compound & case & functional & remark & log10 k_∞ (s⁻¹), upper bound, 200 °C & log10 k_∞ (s⁻¹), upper bound, 300 °C & log10 k_∞ (s⁻¹), upper bound, 400 °C \\
\hline
gas-phase reaction [Ti(OEt)4]2 → 2 Ti(OEt)4 & - & a collision-limit estimate on ωB97M-V//PBE0-D3(BJ) & not checked against measurements & 9.5 & 11.6 & 13.0 \\
gas-phase reaction Fe(PF3)5 → Fe(PF3)4 + PF3 & - & a collision-limit estimate on ωB97M-V//PBE0-D3(BJ) & not checked against measurements & 4.5 & 7.4 & 9.4 \\
gas-phase reaction NiCl2(py) → NiCl2 + pyridine & py: pyridine & a collision-limit estimate on ωB97M-V//PBE0-D3(BJ) & not checked against measurements & 2.5 & 5.1 & 6.9 \\
gas-phase reaction In(mmp)3 → In(mmp)2 + mmp & mmp: 1-methoxy-2-methyl-2-propoxo & a collision-limit estimate on r2SCAN-D4//PBE0-D3(BJ) & not checked against measurements & -14.5 & -8.1 & -3.7 \\